Simulation summary

amorphous Sb57Te43 / r²SCAN with HSE06's shift (remark: a learned potential made the glass; this method failed a lab check: Tauc gap, between like materials) / calculated Tauc gap: 0.371 eV
a-S0.39As0.33Se0.28 / r²SCAN with HSE06's shift (remark: a learned potential made the glass) / refractive index at 1550 nm: 2.529